Simulation summary

ordered Sc₀.₂₅In₀.₅Al₀.₂₅N (P2/m, no. 10) | PBEsol | E_form: -0.68 eV/atom
GaB₂N₂P (I4̄m2, no. 119) | SevenNet-0 (machine-learned potential) (remark: doubtful: it relaxed to a cell whose proportions differ from the given one's by over 8%; without LO-TO splitting) | highest Γ-point phonon frequency: 725 1/cm
PdNb₂S₄Se₂ (C2/m, no. 12), +1% uniaxial strain along [010] | rVV10 | electronic density of states near the Fermi level (within about 0.2 eV): 0.180 states/eV per atom | total energy per atom referenced to zero strain: 0.979 meV/atom | σ (uniaxial, tension positive): 1.422 GPa
SrNiZnAl2 (I4mm) | HSE06 | C33: 92.32 GPa | C44: 39.00 GPa | Poisson's ratio (Voigt–Reuss–Hill average): 0.293 | polycrystalline P-wave velocity: 4.803 km s⁻¹ | speed of sound (shear waves, polycrystal): 2.600 km s⁻¹ | Debye temperature (elastic): 320.4 K
DyAu₃Ga₂ (P6/mmm, no. 191) | HSE06 (remark: doubtful) | electronic density of states near the Fermi level (within about 0.2 eV): 0.846 states/eV per atom | electron spin polarization in an energy window around EF: -64.22 %
LuCoH₆ (R3̄m, no. 166) | r2SCAN | εs: 40.1
ordered MgS₀.₅Te₀.₅ (P3m1, no. 156) | r2SCAN | cell parameter a: 4.286 Å | lattice parameter c: 6.975 Å | D_calc: 3.117 g/cc | mean NN distance: 2.537 Å | distance from sulfur to the closest atom in its first coordination shell: 2.441 Å | longest S bond length in the first coordination shell: 2.548 Å
CoIn2Cu (P4/mmm) | r2SCAN (remark: not the ground state) | E_form: 0.13 eV/atom
Cu₂In₂Sb (P3̄m1, no. 164) | MACE-MPA-0 (machine-learned potential) (remark: without LO-TO splitting) | highest Γ-point phonon frequency: 127 1/cm
SiGeC₃ (Cm, no. 8) | r2SCAN | E_form: 0.78 eV/atom
La₆MnZnN₂ (I4/mmm, no. 139) | r2SCAN (remark: doubtful) | E_form: -0.65 eV/atom
RbK₂ScCl₆ (R3̄, no. 148), +0.5% uniaxial strain along [11-20] | r2SCAN+D3(BJ) | lowest optical phonon frequency at Γ (imaginary shown as negative): 59.96 1/cm | orientationally averaged electronic relative permittivity εr,∞: 2.483 | direction-averaged n(0): 1.576
BaMn₂Sb₂ (I4/mmm, no. 139), +2% uniaxial strain along [100] | PBEsol+DMFT (remark: not the ground state) | largest paramagnetic-state d-shell local moment at long times: 3.551 Bohr magnetons | max. d-shell μ_inst: 3.680 Bohr magnetons
ordered Sr₀.₅Ca₀.₅Mg₂PAs (Cm, no. 8) | MS1 | hole effective mass (harmonic mean over directions): 0.351 m0 | energy of mixing ΔE_mix (reference states: CaMg₂PAs and SrMg₂PAs, both in space group P3m1): 5.017 meV/atom
ordered Cd₀.₅Zn₀.₅SiAs₂ (I4̄, no. 82) | HSE06 | lowest optical phonon frequency at Γ (imaginary shown as negative): 63.88 1/cm
LiSbSe₂ (R3̄m, no. 166) | WC (remark: doubtful: it includes the strain energy of another functional's geometry) | E_form: -0.65 eV/atom
Bi3SbO8 (P-1) | HSE06 | calculated band gap: 2.86 eV
PtNi₄ (I4/m, no. 87), -4.5% uniaxial strain along [110] | PBEsol | magnetization M: 0.57 μ_B/atom
ordered MgAs₀.₅P₃.₅ (P1, no. 1), +2% biaxial strain in the (001) plane | HSE06 (remark: without LO-TO splitting) | highest Γ-point phonon frequency: 488 1/cm
KHBr₂ (R3̄m, no. 166) | SevenNet-0 (machine-learned potential) | volume: 37.2 Å³ per atom
Ba2SiF8 (C2/m) | AM05 | calculated minimum direct band gap: 6.554 eV
RbLiO (P4/nmm) | PBEsol | C44: 3.41 GPa | Poisson's ratio (Voigt–Reuss–Hill average): 0.127
ScGaAl2N4 (Pmm2) | r2SCAN | CBM effective mass: 0.54 m0
CN (Pnnm, no. 58), -4.5% biaxial strain in the (010) plane | HISS | lowest optical phonon frequency at Γ (imaginary shown as negative): 390.7 1/cm